{"formula": "ordered Cu2HgSi0.5Ge0.5S2Se2", "sg": "No. 1", "case": "P = 2 GPa", "xc": "HSE06 hybrid DFT", "calculated band gap [eV]": 1.16}
{"formula": "CrTi3C2N2", "sg": "P3m1", "case": "on the lattice of CrMo3C2N2", "xc": "HISS+SOC", "calculated band gap [eV]": 0.00}
{"formula": "Sc2PdGa2", "sg": "No. 38", "xc": "DFT (PBEsol)", "calculated band gap [eV]": 0.00}
{"formula": "B2 SrO", "case": "P = 5 GPa", "xc": "r2SCAN meta-GGA", "calculated band gap [eV]": 3.24, "expt.": "SrO (NaCl type, Fm-3m) at ambient pressure: band gap = 6.0 eV (approximate)"}
{"formula": "La4RuNi3", "sg": "Pmm2", "case": "on the lattice of La4RuAu3", "xc": "DFT (PBEsol)", "calculated band gap [eV]": 0.00}
{"formula": "Ca2LiAuIn4", "sg": "Amm2", "xc": "DFT (PBEsol)", "calculated band gap [eV]": 0.00}
{"formula": "FeIr2", "sg": "No. 164", "case": "magnetic ordering: UUD", "xc": "DFT-LDA", "calculated band gap [eV]": 0.00}
{"formula": "C30H32N2O2", "sg": "No. 2", "case": "P = 3 GPa", "xc": "HSE06+D3(BJ)", "remark": "doubtful: the cell isn't fully relaxed", "calculated band gap [eV]": 1.35}
{"formula": "NaCuIn2Se4", "sg": "Fmm2", "xc": "LDA (VWN)", "calculated band gap [eV]": 0.00}
{"formula": "Sc5GeTe4", "sg": "I4/m", "xc": "r2SCAN meta-GGA", "calculated band gap [eV]": 0.00}
{"formula": "C26H34N4", "sg": "No. 2", "case": "P = 3 GPa", "xc": "HSE06+D3", "calculated band gap [eV]": 2.17}
{"formula": "ordered Si0.5Ge0.5S2", "sg": "No. 82", "case": "-1% biaxial strain parallel to (100)", "xc": "r2SCAN meta-GGA", "calculated band gap [eV]": 2.78}